DFT results

Compound; Symmetry; Functional; Shear elastic modulus [GPa]; Tensile modulus [GPa]
ScHf3N2; P-3m1, trigonal; r2SCAN meta-GGA; 73; 190
MgMnF5; P-1; r2SCAN+U; 38; 95
sinnerite (Cu6As4S9); -; r2SCAN+rVV10; 30; 79
CaHf(BO3)2; R-3, rhombohedral; r2SCAN meta-GGA; 62; 159
HoFe2Ge2; I4/mmm; r2SCAN meta-GGA; 58; 149
TiNb3B8; P6/mmm, hexagonal; r2SCAN meta-GGA; 225.2; 535
FeCo4Al5; P4/mmm; r2SCAN meta-GGA; 123; 295
MnNi6As; P4/mmm; r2SCAN+rVV10; 92; 238